{"formula": "CaMoN2", "sg": "P63/mmc", "xc": "PBEsol+U", "remark": "without LO-TO splitting", "top zone-centre optical mode [cm-1]": 753}
{"formula": "Al2Fe3GaNi3Ta3", "sg": "Imm2", "xc": "MS-PBEl", "magnetic moment [Bohr magnetons per atom]": 0.50}
{"formula": "Ta2MoCu6Al3", "sg": "Cmmm", "xc": "HSE06", "mean atomic volume [Å³/atom]": 13.7}
{"formula": "FeGaN8", "sg": "P-1", "xc": "PBEsol", "density of electronic states g(E) within roughly 0.4 eV on either side of the Fermi level [states/eV per atom]": 0.225, "Voigt–Reuss–Hill shear modulus [GPa]": 152.3, "Hill Young's modulus EH [GPa]": 373.9, "highest Γ-point phonon frequency of the simulation cell [cm-1]": 1221, "polycrystalline Poisson's ratio ν (Hill average)": 0.227, "longitudinal acoustic velocity (polycrystalline average) [km s⁻¹]": 9.249}
{"formula": "Ca2O6SrW", "sg": "C2/m", "xc": "PBEsol", "remark": "without LO-TO splitting", "top zone-centre optical mode [cm-1]": 794}
{"formula": "Sc3As2S", "sg": "Immm", "xc": "r2SCAN", "mean atomic volume [Å³/atom]": 19.6}
{"formula": "Ba2Ag2Cd2S5", "sg": "C2/m", "xc": "PET-OMAD-S+D3(BJ) (machine-learned potential)", "Voigt–Reuss–Hill shear modulus [GPa]": 21.44, "Hill Young's modulus EH [GPa]": 56.60, "highest Γ-point phonon frequency of the simulation cell [cm-1]": 313.3, "polycrystalline Poisson's ratio ν (Hill average)": 0.320, "longitudinal acoustic velocity (polycrystalline average) [km s⁻¹]": 3.696, "polycrystalline transverse sound velocity [km s⁻¹]": 1.902}
{"formula": "Mo3TaW2", "sg": "P2/m", "case": "in the Ti2TaMo3 lattice", "xc": "PBEsol", "density of electronic states g(E) within roughly 0.2 eV on either side of the Fermi level [states/eV per atom]": 0.426, "ħω_p (directional average) [eV]": 7.312, "product of resistivity and electron mean free path, averaged over directions [10⁻¹⁶ Ω m²]": 8.127}
{"formula": "MgZnO2", "sg": "P-3m1", "case": "-0.5% uniaxial strain along [0001]", "xc": "rigid-ion Morse (force field)", "mean atomic volume [Å³/atom]": 9.3}
{"formula": "Cd2SeTe", "sg": "I-42d", "case": "at 0.5 GPa", "xc": "r2SCAN", "lowest ω_opt(Γ) (< 0 if imaginary) [cm-1]": 37.22}
{"formula": "NNd3Sr", "sg": "Pm-3m", "xc": "HSE06", "remark": "doubtful: the cells may be in different spin or electronic states, so their differences needn't come from the stated change", "mean atomic volume [Å³/atom]": 28.6}
{"formula": "Br3Cl3LiNa5", "sg": "P1", "xc": "PBEsol", "me* [mₑ]": 0.44}
{"formula": "Cr2Ni3Pt3", "sg": "Fmmm", "xc": "PBEsol", "mean atomic volume [Å³/atom]": 12.7}
{"formula": "ordered Cd0.75Hg0.25SbAs", "sg": "R3m", "case": "+1.5% biaxial strain parallel to (0001)", "xc": "r2SCAN+D3(BJ)+SOC", "remark": "doubtful", "strain energy [meV atom⁻¹]": 2.992}
{"formula": "Mg2Cd3S5", "sg": "I-4m2", "case": "on the lattice of Mg2Cd3Se5", "xc": "HSE12", "calculated min. direct gap [eV]": 2.784}
{"formula": "Sn7Si3C4", "sg": "R3m", "xc": "PET-MAD-S 1.6 (machine-learned potential)", "mean atomic volume [Å³/atom]": 19.8}